First-principles data

| Crystal | Space group | Case | Theory | Remark | Result |
|---|---|---|---|---|---|
| cubic Rh3Pt | Pm-3m, no. 221 | neutral N_i defect, Pt-rich limit, 32-atom supercell | r2SCAN | - | E_f 1.5 eV |
| YZn4In | Cmmm | - | PBEsol | - | volume 18 Å³ per atom |
| tetragonal MgC2 | P4_2/mnm, no. 136 | Ti_Mg defect, on 1 of 16 sublattice sites | PBEsol+DMFT | - | largest long-lived d-shell local moment in the paramagnetic state 1.599 μ_B; maximum instantaneous local moment of a d shell 1.943 μ_B |
| Ge6SnSe8 | - | neutral Sn_Se defect (next to 2 Ge and 1 Sn) in a sheet, 30-atom cell, μi = μi(pure element) | PBEsol | - | E_f 1.4 eV |
| tetragonal Li2V2Os2SnPb | P-4m2, no. 115 | - | LDA | doubtful: it includes the strain energy of another functional's geometry | energy relative to the composition-weighted average of LiVOsSn and LiVOsPb in their F-43m forms -0.051 meV/atom |
| HfVGa | P4/nmm | - | HISS | - | theoretical band gap 0.0 eV |
| tetragonal MoFeRhNi(100) surface | I-4m2, no. 119 | film thickness 7.3 Å | r2SCAN | doubtful | net magnetization 0.6 Bohr magnetons per atom |
| HgZn3S3Se | R3m | neutral Se-on-S antisite (site 5 of 6), 48-atom cell | HSE06 | - | avg. 1NN radial relaxation around the defect (+ outward, − inward) 0.087 Å; largest displacement magnitude among host-lattice atoms 0.102 Å |